Computed values

low-density a-InGaZnO$_{4}$ (ρ = 5.24 g/cm³), Ga atom (bonded to 4 O; 3.12 Å from the defect) at an O vacancy (charge +2; the missing O was bonded to 2 In and 1 Zn; nearest metals In at 2.0 Å, In at 2.1 Å, Zn at 2.3 Å, Ga at 3.1 Å and Zn at 3.2 Å) | DFT-r2SCAN (remark: such values missed their lab check; a learned potential made the glass; includes a lasting rearrangement of the glass) | C_Q (e²qQ/h) of ⁷¹Ga: 27.2 MHz | quadrupole asymmetry parameter η: 0.62
Ga$_{2}$O$_{3}$ (amorphous), Ga atom (bonded to 5 O; 2.96 Å from the defect) at an O vacancy (charge +2; the missing O was bonded to 3 Ga; nearest metals Ga at 2.4 Å, Ga at 2.4 Å, Ga at 3.0 Å, Ga at 3.2 Å and Ga at 3.5 Å) | LAK on r²SCAN geometries (remark: such values missed their lab check; a learned potential made the glass; includes a lasting rearrangement of the glass) | C_Q (e²qQ/h) of ⁷¹Ga: 37.9 MHz